DFT results

Formula  Symmetry  Theory  Modulus of rigidity (G) [GPa]  Young's modulus [GPa]
CsNaWOF₆  Cmc2₁  DFT (r2SCAN)  17  43